DFT results

Within MACE-MPA-0 (machine-learned potential), MgCd2Sb2 [P-3m1, trigonal] is found to have a volume of 27.6 Å³ per atom.